ditantalum nitride (Ta$_2$N) [P$\bar{3}$1m], solute Co atoms, element-rich limits at μ$_i$ = μ$_i$(pure element) or where a vacancy formation energy reaches zero, other compounds neglected / RPBE on r2SCAN geometries (remark: the same calculation in r2SCAN missed its lab check; this route is in doubt) / equilibrium activation energy for diffusion by the Ta vacancy mechanism, relative to its most stable site (Ta-rich limit) 4.85 eV / Q (V_Ta mechanism, equilibrium, N-rich, from the most stable site) 3.68 eV